Compound  Space group  Functional  Magnetic moment per atom [μB/atom]
monoclinic FeSb2Se4  C2/m, No. 12  r2SCAN+rVV10  0.00